gas-phase reaction Al(iPr-amd)(C2H5)2 → Al(iPr-amd)(C2H5) + C2H5, iPr-amd: N,N'-diisopropylacetamidinate by PBE0-D3(BJ) (remark: not checked against measurements) => reaction enthalpy at 298 K 319.6 kJ/mol, reaction entropy at 298 K and 1 bar 192 J/(mol K)
gas-phase silylation Ni(acac)2 + Si2H6 → Ni(SiH3)(acac) + SiH3OC(CH3)(CHC(CH3)(O)), acac: acetylacetonate by PW6B95-D3(BJ)//ωB97X-D3(BJ) (remark: not checked against measurements; a ground state's spin is unsure) => reaction enthalpy at 298 K 105.1 kJ/mol
gas-phase reaction MoOF4 + HCOOH → MoO(HCOO)F3 + HF by PBE0-D3(BJ)//ωB97X-D3(BJ) (remark: the same calculation in ωB97M-V missed its lab check on transition metals' reaction enthalpies) => reaction enthalpy at 298 K 22.5 kJ/mol
gas-phase reaction Rh(EtCp)(chd) + H2 → RhH(chd) + EtCpH, chd: 1,3-cyclohexadiene by ωB97M-V//PBE0-D3(BJ) (remark: not checked against measurements) => reaction enthalpy at 298 K 235.5 kJ/mol, Gibbs energy of reaction at 298 K and 1 bar 210 kJ/mol, Gibbs energy of reaction at 500 K and 1 bar 192 kJ/mol, Gibbs energy of reaction at 700 K and 1 bar 176 kJ/mol
gas-phase reaction BaEt2 → BaHEt + C2H4 by ωB97M(2)//PBE0-D3(BJ) (remark: not checked against measurements) => reaction enthalpy at 298 K 98.1 kJ/mol
gas-phase reaction Ta((CH3)3CN)(N(CH3)2)3 → Ta(CH3C(CH3)N)(N(CH3)2)3 + CH3 by r2SCAN+rVV10//PBE0-D3(BJ) (remark: not checked against measurements) => reaction enthalpy at 298 K 269.6 kJ/mol
the gas-phase protolysis HfI4 + N2H4 → Hf(NH2NH)I3 + HI by ωB97M-V//ωB97X-D3(BJ) (remark: this method missed its lab check on transition metals' reaction enthalpies) => reaction enthalpy at 298 K -8.7 kJ/mol, Gibbs energy of reaction at 100 °C and 1 bar -9.2 kJ/mol, Gibbs energy of reaction at 200 °C and 1 bar -9.9 kJ/mol, Gibbs energy of reaction at 300 °C and 1 bar -10.9 kJ/mol, Gibbs energy of reaction at 400 °C and 1 bar -12.1 kJ/mol
gas-phase abstraction Ru(PhEt)(chd) + OH → Ru(cyclo[C(CH2CH2)CHCHCHCHCH])(chd) + H2O, PhEt: ethylbenzene, chd: 1,3-cyclohexadiene by ωB97M-V//ωB97X-D3(BJ) (remark: this method missed its lab check on transition metals' reaction enthalpies) => reaction enthalpy at 298 K -67.4 kJ/mol, Gibbs energy of reaction at 100 °C and 1 bar -71.4 kJ/mol, Gibbs energy of reaction at 200 °C and 1 bar -73.0 kJ/mol, Gibbs energy of reaction at 300 °C and 1 bar -74.7 kJ/mol, Gibbs energy of reaction at 400 °C and 1 bar -76.5 kJ/mol
gas-phase oxidative addition Ru(Me-amd)2(CO) + H2O → RuH(Me-amd)2(OH)(CO), Me-amd: N,N'-dimethylacetamidinate by r2SCAN-D4//ωB97X-D3(BJ) (remark: the same calculation in ωB97M-V missed its lab check on transition metals' reaction enthalpies) => reaction enthalpy at 298 K 4.0 kJ/mol
gas-phase reaction NiCp(NO) → Ni(NO) + Cp by RPBE//PBE0-D3(BJ) (remark: not checked against measurements) => reaction enthalpy at 298 K 377.0 kJ/mol
the gas-phase protolysis RhCl(CO)2 + (CH3)3CNH2 → Rh((CH3)3CNH)(CO)2 + HCl by r2SCAN-D4//ωB97X-D3(BJ) (remark: the same calculation in ωB97M-V missed its lab check on transition metals' reaction enthalpies) => reaction enthalpy at 298 K 55.3 kJ/mol
gas-phase reaction Co(acac)3 → Co(acac)2 + acac, acac: acetylacetonate by PBE0-D3(BJ) (remark: not checked against measurements) => reaction enthalpy at 298 K 153.3 kJ/mol, reaction entropy at 298 K and 1 bar 259 J/(mol K)
gas-phase reaction CoCl<sub>2</sub> + N<sub>2</sub>H<sub>4</sub> → Co(NH<sub>2</sub>NH)Cl + HCl by PBE0-D3(BJ)//ωB97X-D3(BJ) (remark: the same calculation in ωB97M-V missed its lab check on transition metals' reaction enthalpies) => reaction enthalpy at 298 K 67.1 kJ/mol
gas-phase oxidative addition MoCp(CO)(NO) + SiH2Cl2 → Mo(SiH2Cl)CpCl(CO)(NO) by PW6B95-D3(BJ)//ωB97X-D3(BJ) (ωB97X-V for some structures) (remark: the same calculation in ωB97M-V missed its lab check on transition metals' reaction enthalpies) => reaction enthalpy at 298 K -117.9 kJ/mol
gas-phase reaction AlH2Br → AlHBr + H by ωB97M(2)//PBE0-D3(BJ) (remark: not checked against measurements) => reaction enthalpy at 298 K 350.1 kJ/mol
gas-phase reaction Pt(CH3)3Cp → Pt(CH3)Cp + C2H6 by rev-vdW-DF2//PBE0-D3(BJ) (remark: not checked against measurements; a ground state's spin is unsure) => reaction enthalpy at 298 K 85.7 kJ/mol
gas-phase reaction AlH2(Me-amd) → AlH + HMe-amd, HMe-amd: N,N'-dimethylacetamidine, Me-amd: N,N'-dimethylacetamidinate by r2SCAN+rVV10//PBE0-D3(BJ) (remark: not checked against measurements) => reaction enthalpy at 298 K 334.8 kJ/mol
gas-phase reaction ScCp3 + HF → ScCp2F + CpH by PBE0-D3(BJ) (remark: not checked against measurements) => reaction enthalpy at 298 K -95.3 kJ/mol, reaction entropy at 298 K and 1 bar 62 J/(mol K)
the gas-phase reaction CH3CH2C(O)CHCHCCH → CHCCHCHCO + C2H5 by rev-vdW-DF2//PBE0-D3(BJ) => reaction enthalpy at 298 K 295.0 kJ/mol
gas-phase reaction Hf(OtBu)4 + H2S → Hf(OtBu)3(SH) + tBuOH by r2SCAN-D4//PBE0-D3(BJ) (remark: not checked against measurements) => reaction enthalpy at 298 K 33.7 kJ/mol
the gas-phase reaction In(OMe)3 + HF → InF(OMe)2 + MeOH by ωB97M(2)//PBE0-D3(BJ) (remark: not checked against measurements) => reaction enthalpy at 298 K -35.2 kJ/mol
gas-phase reaction cyclo[CH(CH2CH3)CH2CH2CH2CH2] → cyclo[CH2CH2CH2CH2CH] + C2H5 by r2SCAN-D4//PBE0-D3(BJ) => reaction enthalpy at 298 K 309.5 kJ/mol
gas-phase reaction AlH2(Me-amd) → AlH2 + Me-amd, Me-amd: N,N'-dimethylacetamidinate by RPBE//PBE0-D3(BJ) (remark: not checked against measurements) => reaction enthalpy at 298 K 434.1 kJ/mol
gas-phase reaction MoHBr4 → MoBr3 + HBr by PBE0-D3(BJ) (remark: not checked against measurements) => reaction enthalpy at 298 K 57.6 kJ/mol, reaction entropy at 298 K and 1 bar 150 J/(mol K)